Computed values

As measured, undoped GaS (P63/mmc) has a band gap of 2.5 eV. Within HSE06@PBE, a neutral S vacancy defect (Vac_S) in 2H-GaS (biaxially strained by +1% in the (0001) plane, cell of 32 atoms) is found to have a calculated widest gap near the Fermi level of 0.912 eV and a calculated gap between filled and empty levels of 0.912 eV.

A substitutional Cl impurity at the S site (Cl_S) (site 3 of 3) in monoclinic Ga₂S₃ [Cc] (1/18 substitution) was studied in MACE-MPA-0 (machine-learned potential), where its substitution energy equals -0.67 eV.

Within LDA, rhombohedral Cu₃AgO₂ [R3̄m] is found to have an electron effective mass of 0.77 m_e.

Within PBE, the (101̄0) face of hexagonal HfN [P6₃/mmc] (slab thickness = 10.9 Å) is found to have a surface energy of 2.03 J/m2.

A sheet of CdH2O2 [P-3m1] (1 layer) was studied in r2SCAN, where its electron effective mass equals 0.45 m_e.

The (101) face of tetragonal Ir₂Cu [I4/mcm] (slab thickness = 8.8 Å) was studied in PBE, where its work function equals 5.11 eV.

hexagonal SiC [P6₃/mmc] was studied in LDA (VWN), where its density of states within about 0.2 eV of the Fermi level equals 0.118 states/eV per atom.

A substitutional P impurity at the S site (P_S) (next to 3 Sn) in trigonal TiSnS₂Te₂ [P3m1] (1/8 substitution) was studied in r2SCAN+D3(BJ), where its substitution energy equals 1.16 eV.

As measured, Ti (hcp, P63/mmc) has a work function of 4.45 eV ((0001) face). The (0001) face of omega-Ti (slab thickness = 9.3 Å) was studied in PBE, where its work function equals 3.35 eV.

A (110) slab of In (with a thickness of about 15 Å) was studied in LDA, where its density of states within about 0.2 eV of the Fermi level equals 0.449 states/eV per atom.

trigonal SnSi₃CGe₃ [P3m1] was studied in PBE, where its density of states within about 0.4 eV of the Fermi level equals 0.063 states/eV per atom.

Within r2SCAN+rVV10, Pb substituting for K in KAlF4 [I-4m2] (1 in 8) is found to have a substitution energy of 4.88 eV.